Simulation summary

rock-salt BaS (space group Fm-3m)
functional: r2SCAN+rVV10
mean on site force constant (Ba): 73 N/m
mean on site force constant (S): 62 N/m

LuBiCl6 (space group C2, no. 5)
functional: r2SCAN+rVV10
mean on site force constant (Lu): 166 N/m
mean on site force constant (Bi): 143 N/m
mean on site force constant (Cl): 68 N/m

YBO3 (yttrium borate) (space group R-3c, no. 167)
functional: r²SCAN
mean on site force constant (Y): 217 N/m
mean on site force constant (B): 614 N/m
mean on site force constant (O): 311 N/m

GdMnGe2O7 (space group Cmme, no. 67)
functional: r2SCAN+U
mean on site force constant (Gd): 238 N/m
mean on site force constant (Mn): 313 N/m
mean on site force constant (Ge): 525 N/m
mean on site force constant (O): 254 N/m

Lu2Cu2O5 (space group Pna21, no. 33)
functional: r²SCAN
mean on site force constant (Lu): 227 N/m
mean on site force constant (Cu): 209 N/m
mean on site force constant (O): 183 N/m

TmRuSi (space group Pnma, no. 62)
functional: r²SCAN
mean on site force constant (Tm): 127 N/m
mean on site force constant (Ru): 161 N/m
mean on site force constant (Si): 156 N/m

ZnAlAsS (space group R3m, no. 160)
functional: r²SCAN
mean on site force constant (Zn): 91 N/m
mean on site force constant (Al): 185 N/m
mean on site force constant (As): 195 N/m
mean on site force constant (S): 137 N/m

SnNb2O6 (tin niobate) (space group R3m, no. 160)
functional: r²SCAN
mean on site force constant (Sn): 117 N/m
mean on site force constant (Nb): 490 N/m
mean on site force constant (O): 206 N/m

β-strontium imide
functional: r²SCAN
mean on site force constant (Sr): 104 N/m
mean on site force constant (N): 264 N/m
mean on site force constant (H): 219 N/m

LaPt (space group Cmcm, no. 63)
functional: r²SCAN
mean on site force constant (La): 82 N/m
mean on site force constant (Pt): 61 N/m

Bi2O(PO4) (space group C2/c)
functional: r²SCAN
mean on site force constant (Bi): 183 N/m
mean on site force constant (P): 946 N/m
mean on site force constant (O): 272 N/m

MgS (space group P63mc)
functional: r²SCAN
mean on site force constant (Mg): 114 N/m
mean on site force constant (S): 126 N/m

K2LiMnO4 (space group C2/m, no. 12)
functional: r2SCAN+U
mean on site force constant (K): 43 N/m
mean on site force constant (Li): 73 N/m
mean on site force constant (Mn): 690 N/m
mean on site force constant (O): 213 N/m

KNaLaTaO5 (space group P4/nmm, no. 129)
functional: r²SCAN
mean on site force constant (K): 28 N/m
mean on site force constant (Na): 71 N/m
mean on site force constant (La): 195 N/m
mean on site force constant (Ta): 686 N/m
mean on site force constant (O): 196 N/m

CaCu3O4 (space group Cmmm)
functional: r²SCAN
mean on site force constant (Ca): 98 N/m
mean on site force constant (Cu): 243 N/m
mean on site force constant (O): 171 N/m

cubic perovskite cesium calcium fluoride
functional: r²SCAN
mean on site force constant (Cs): 40 N/m
mean on site force constant (Ca): 162 N/m
mean on site force constant (F): 66 N/m

Hf2Pd2GaSb (space group I-42d)
functional: r²SCAN
mean on site force constant (Hf): 175 N/m
mean on site force constant (Pd): 169 N/m
mean on site force constant (Ga): 108 N/m
mean on site force constant (Sb): 172 N/m

Sm2MnTiO6 (space group P21/c)
functional: r2SCAN+U
mean on site force constant (Sm): 213 N/m
mean on site force constant (Mn): 156 N/m
mean on site force constant (Ti): 332 N/m
mean on site force constant (O): 170 N/m

bromellite (beryllium oxide)
functional: r²SCAN
mean on site force constant (Be): 275 N/m
mean on site force constant (O): 336 N/m

Y2Co3Al9 (space group Cmcm)
functional: r²SCAN
mean on site force constant (Y): 163 N/m
mean on site force constant (Co): 151 N/m
mean on site force constant (Al): 137 N/m

La2ScCrS6 (space group P21/c, no. 14)
functional: r²SCAN
mean on site force constant (La): 109 N/m
mean on site force constant (Sc): 135 N/m
mean on site force constant (Cr): 160 N/m
mean on site force constant (S): 110 N/m

YGaSi (space group Imma, no. 74)
functional: r²SCAN
mean on site force constant (Y): 104 N/m
mean on site force constant (Ga): 150 N/m
mean on site force constant (Si): 159 N/m

MgMnVS4 (space group Imm2, no. 44)
functional: r²SCAN
mean on site force constant (Mg): 107 N/m
mean on site force constant (Mn): 134 N/m
mean on site force constant (V): 148 N/m
mean on site force constant (S): 117 N/m

Cu3TaTeSe2S (space group Cm, no. 8)
functional: r²SCAN
mean on site force constant (Cu): 73 N/m
mean on site force constant (Ta): 365 N/m
mean on site force constant (Te): 142 N/m
mean on site force constant (Se): 148 N/m
mean on site force constant (S): 163 N/m